Computed values

| Compound | Case | Functional | Remark | Solution energy (taking up monoclinic TaON and giving off monoclinic HfO2) [eV per Ta] |
|---|---|---|---|---|
| a free-standing (001) film of 6 cation layers cut from polar orthorhombic (Pca21) HfO2 | polar axis c, 1×2 cell, with 2 × (OH⁻ added on the positive face and H⁺ added on the negative face), doped with 1 Ta for Hf and 1 N for O per 52 Å² cell, dopants in the middle layers | one-shot HSE06 on r2SCAN+rVV10 orbitals and geometries | not checked against measurements | 0.528 |